crystal  case  functional  remark  segregation energy from the film's middle (negative if favorable) [eV per In]
freestanding ZnO thin film with (0001) orientation and 7 cation layers derived from the wurtzite structure (P63mc)  2×2 cell, with 2 × (OH⁻ added on the positive face and H⁺ added on the negative face), doped with 1 In for Zn and 1 N for O per 36 Å² cell, dopants in the outermost cation layer at the polarization's positive face  r²SCAN on r²SCAN+rVV10 geometries  the same calculation in r2SCAN+rVV10 missed its lab check  -1.096